DFT (PBE) run on Mg6HgSn (space group P4/mmm) finished: lattice constant a = 4.413 angstrom, cell length c = 9.100 angstrom
r2SCAN meta-GGA run on ZrTiSi4 (space group F222), W substituting for Ti, 16.7% W finished: lattice constant a = 4.942 angstrom, b-axis length = 8.471 angstrom, cell length c = 8.743 angstrom, average distance from the dopant site to its 10 nearest neighbors = 2.748 angstrom, relative variation of the volume per atom = -0.680 %
DFT (PBE) run on BiFe2AlO6 (space group R3), Pb substituting for Bi, 1 in 4 finished: lattice constant a = 5.226 angstrom, cell length c = 14.25 angstrom, average distance from the dopant site to its 6 nearest neighbors = 2.541 angstrom, relative variation of the volume per atom = -0.319 %
DFT (PBEsol) run on ordered W0.6Mo0.4 (space group C2/m) finished: lattice constant a = 9.945 angstrom, b-axis length = 3.142 angstrom, cell length c = 7.033 angstrom, calculated density = 15.89 g/cm3, avg. NN distance r_NN = 2.721 angstrom, β (conventional cell) = 135.0 deg